Simulation summary

Crystal & Case & Theory & Remark & log10(rate/s⁻¹) of the lowest-barrier Cl hop to a new site, q = +1, T = 100 °C & log10(rate/s⁻¹) of the lowest-barrier Cl hop to a new site, q = +1, T = 250 °C & log10(rate/s⁻¹) of the lowest-barrier Cl hop to a new site, q = +1, T = 400 °C \\
\hline
Cl on O's site in amorphous In-Ga oxide (In:Ga = 1:2) & mean over sites & HSE06 (relaxed in HSE06) + transition-state theory with r2SCAN prefactors & a learned potential made the glass; not checked against measurements; a lower hop is often missed; one hop doesn't show how mobile it is & -12.7 & -5.2 & -1.0 \\